Simulation summary

* Al₄IrCo₃ (P4/mmm): DFT (r2SCAN) Co–Al nearest-neighbor distance 2.46 Å, Ir–Al nearest-neighbor distance 2.57 Å